PdAuSb4 (P4/mmm) by LDA → formation enthalpy -0.06 eV/atom
SrMoSe3 (Pm-3m) by HSE06 → formation enthalpy -0.70 eV/atom
Sc4HfTaCo6 (I4/mmm) by HSE06 → formation enthalpy -0.49 eV/atom
Al7PAs2Sb4 (R3m) by PBEsol → formation enthalpy -0.22 eV/atom
Hf6NO (P3) by r2SCAN → formation enthalpy -1.25 eV/atom
Ag2CuAsS4 (Aem2) by MACE-MPA-0 (machine-learned potential) → formation enthalpy -0.06 eV/atom
HgPb3S2SeTe (I4mm) by SCAN+rVV10 (remark: doubtful: it includes the strain energy of another functional's geometry) → formation enthalpy -0.40 eV/atom
Mg4Sn2STe5 (P3m1) by PBEsol → formation enthalpy -0.68 eV/atom
YGaO3 (Pm-3m) by HSE06 → formation enthalpy -2.61 eV/atom
Fe3Co2PtNi2 (Fmmm) by r2SCAN (remark: doubtful: it relaxed to a cell whose proportions differ from the given one's by over 8%) → formation enthalpy -0.13 eV/atom
Co4Ni3Pd (P-6m2) by OFR2 → formation enthalpy 0.05 eV/atom
HfCo4Al5 (P4/mmm) by LAK (remark: doubtful: it includes the strain energy of another functional's geometry) → formation enthalpy -0.39 eV/atom
K2H4SnS2O10 (P-1) by r2SCAN → formation enthalpy -1.54 eV/atom
Mg2ZrPbO6 (R3) by PBEsol → formation enthalpy -2.45 eV/atom
La2Ta2C3 (C2/m) by optPBE-vdW → formation enthalpy -0.41 eV/atom
RbAg2TlSe2 (P-3m1) by GAM → formation enthalpy -0.40 eV/atom
Li2PbGeS3Se (Cm) by SCAN (remark: doubtful: it includes the strain energy of another functional's geometry) → formation enthalpy -0.92 eV/atom
Ag5Te2Se (C2/c) by LDA (remark: doubtful: it includes the strain energy of another functional's geometry) → formation enthalpy 0.16 eV/atom
Ir4Hg3Si (I4/mmm) by vdW-DF-cx → formation enthalpy 0.06 eV/atom
In2B2N3As (P3m1) by rev-vdW-DF2 → formation enthalpy -0.03 eV/atom
ZrCoCu4 (F-43m) by r2SCAN (remark: doubtful) → formation enthalpy -0.08 eV/atom
In2B2Al3As7 (R3m) by PET-OMat-S (machine-learned potential) → formation enthalpy -0.04 eV/atom
HgPb2SnS4 (C2/m) by PET-OMat-S (machine-learned potential) → formation enthalpy -0.36 eV/atom
LaYAl2 (Fm-3m) by MS0 → formation enthalpy -0.41 eV/atom
Pb4CdTe5 (C2/m) by MACE-MPA-0 (machine-learned potential) → formation enthalpy -0.40 eV/atom
Y2HfTiZn12 (P-6m2) by MACE-MPA-0 (machine-learned potential) → formation enthalpy -0.23 eV/atom
Pb2SO (Pmma) by WC → formation enthalpy -0.71 eV/atom
TaRuCu4 (F-43m) by r2SCAN → formation enthalpy -0.03 eV/atom
Li4Si2S5O (Cm) by SevenNet-0 (machine-learned potential) → formation enthalpy -1.19 eV/atom
C6H2Br4 (P21/c) by mBEEF (remark: doubtful: it includes the strain energy of another functional's geometry) → formation enthalpy 0.01 eV/atom
Li6Si (R-3m) by r2SCAN → formation enthalpy -0.16 eV/atom
HgIn4Bi4Te (R3m) by r2SCAN → formation enthalpy -0.10 eV/atom